{"compound": "a-InGaZnO4 (cooling rate 3 K/ps)", "system": "Ga atom (bonded to 5 O; 3.36 Å from the defect) at an O vacancy (charge +2; the missing O was bonded to 1 In, 1 Ga and 2 Zn; nearest metals Zn at 2.1 Å, Zn at 2.3 Å, In at 2.5 Å, Zn at 3.0 Å and Ga at 3.1 Å)", "method": "LAK on r2SCAN geometries", "remark": "such values missed their lab check; a learned potential made the glass; includes a lasting rearrangement of the glass", "C_Q (e²qQ/h) of ⁷¹Ga [MHz]": -6.3}
{"compound": "Ga2O3 (amorphous)", "system": "Ga atom (neighbours O at 1.83, 1.86, 1.88 and 1.95 Å; nearest metal Ga at 3.00 Å; 1.92 Å from the defect) at an O vacancy (charge +2; the missing O was bonded to 4 Ga; nearest metals Ga at 1.9 Å, Ga at 2.1 Å, Ga at 2.4 Å, Ga at 2.6 Å and Ga at 3.1 Å)", "method": "HSE06 on r2SCAN geometries", "remark": "such values missed their lab check; a learned potential made the glass", "C_Q (e²qQ/h) of ⁷¹Ga [MHz]": -26.2, "η (EFG)": 0.67}
{"compound": "amorphous In-Ga-Zn oxide (In:Ga:Zn = 2:2:1)", "system": "Ga atom (bonded to 4 O at 1.81 to 1.96 Å), defect-free, quenched sample 2", "method": "HSE06 on r2SCAN geometries", "remark": "such values missed their lab check; a learned potential made the glass", "C_Q (e²qQ/h) of ⁷¹Ga [MHz]": 23.4}
{"compound": "non-crystalline In–Ga–Zn oxide with [In]:[Ga]:[Zn] = 1:3:2", "system": "Ga atom (bonded to 5 O; to 6 O without the defect; 3.88 Å from the defect) at interstitial H (charge -1; as H on metal; nearest metals In at 1.8 Å, Zn at 2.0 Å, In at 2.8 Å, Ga at 2.9 Å and Zn at 3.2 Å)", "method": "LAK on r2SCAN geometries", "remark": "such values missed their lab check; a learned potential made the glass; usually not the lowest form at this charge", "C_Q (e²qQ/h) of ⁷¹Ga [MHz]": 20.1}
{"compound": "non-crystalline In–Ga–Zn oxide with [In]:[Ga]:[Zn] = 1:2:1", "system": "Ga atom (bonded to 5 O; 3.80 Å from the defect) at an O vacancy holding one H (charge +1; as H on metal; the missing O was bonded to 1 In, 1 Ga and 1 Zn; nearest metals Ga at 1.8 Å, In at 2.1 Å, Zn at 2.5 Å, Ga at 2.8 Å and Zn at 3.4 Å)", "method": "HSE06 on r2SCAN geometries", "remark": "such values missed their lab check; a learned potential made the glass", "C_Q (e²qQ/h) of ⁷¹Ga [MHz]": -31.1}
{"compound": "amorphous In-Ga-Zn oxide (In:Ga:Zn = 2:1:1)", "system": "Ga atom (bonded to 4 O at 1.80 to 1.97 Å), defect-free, quenched sample 2", "method": "r2SCAN with semicore states", "remark": "such values missed their lab check; a learned potential made the glass", "C_Q (e²qQ/h) of ⁷¹Ga [MHz]": -30.2}
{"compound": "amorphous indium-gallium oxide (1:1 In:Ga)", "system": "Ga atom (bonded to 4 O; 3.67 Å from the defect) at interstitial H (charge +1; as a hydroxyl; nearest metals In at 2.7 Å, In at 2.7 Å, Ga at 2.8 Å, In at 2.8 Å and In at 2.9 Å)", "method": "LAK on r2SCAN geometries", "remark": "such values missed their lab check; a learned potential made the glass; includes a lasting rearrangement of the glass", "C_Q (e²qQ/h) of ⁷¹Ga [MHz]": -12.0}
{"compound": "non-crystalline In–Ga–Zn oxide with [In]:[Ga]:[Zn] = 3:2:1", "system": "Ga atom (bonded to 4 O; 2.81 Å from the defect) at an O vacancy holding one H (charge -1; as H on metal; the missing O was bonded to 2 In and 1 Zn; nearest metals In at 2.0 Å, Zn at 2.3 Å, In at 2.5 Å, Ga at 2.8 Å and Ga at 3.4 Å)", "method": "HSE06 on r2SCAN geometries", "remark": "such values missed their lab check; a learned potential made the glass; it may ionize in a larger cell; metals trap two of the electrons, and in HSE06 such forms are almost never as stable as charge +1", "C_Q (e²qQ/h) of ⁷¹Ga [MHz]": -18.1}